DFT results

- Zr6RuCd2 (P-62m): HSE bulk modulus K 97 GPa
- LiAlPb2O6 (R3): MACE-MPA-0 (machine-learned potential) bulk modulus K 82 GPa
- CuInSe2 (No. 46), Ima2 ordered phase: GGA-PBEsol bulk modulus K 61 GPa; vs experiment: CuInSe2 (chalcopyrite, I-42d): bulk modulus 48 GPa
- Fe5NiSi2 (No. 115): SevenNet-l3i5 (machine-learned potential) bulk modulus K 214 GPa
- TaCo (No. 11): GGA-PBEsol (remark: doubtful: it relaxed to a cell whose proportions differ from the given one's by over 8%) bulk modulus K 249 GPa
- In3GaAl2N6 (P1): PET-MAD-S 1.6 (machine-learned potential) bulk modulus K 167 GPa
- Ir5Ga3 (Cmmm): MACE-MPA-0 (machine-learned potential) bulk modulus K 262 GPa
- TiPd5Si (No. 123): GGA-PBEsol bulk modulus K 199 GPa